With DFT-r2SCAN, we obtain for the zinc-containing Σ = 3 (111)[1-10] symmetrical tilt (coherent twin) boundary in face-centred cubic Ir (substituted for Ir, areal solute concentration 1.3 atoms/nm²) a nearest-neighbour Zn–Ir spacing (minimum) of 2.72 Å, a Bader charge of the Zn solute of 0.69 e and an expansion normal to the boundary relative to the clean boundary of -0.01 Å.